We ran DFT (r2SCAN) on BaCo2Sn2 [I4/mmm] (on the lattice of BaIr2Sn2) and found that its net spin moment is 0.61 μ_B/atom.

We ran r²SCAN+rVV10 on FeNiP [P-62m] (+1.8% shear strain between [11-20] and [0001]) and found that its net spin moment is 0.72 μ_B/atom.